DFT results

Calculations on Rb₄LiSn₈TeI₃Cl₁₆ (No. 1) with r2SCAN, on the structure from HSEsol, of the electrons alone, at long wavelengths yield a n_r2SCAN of 2.013 and a birefringence calculated with r²SCAN of 0.468.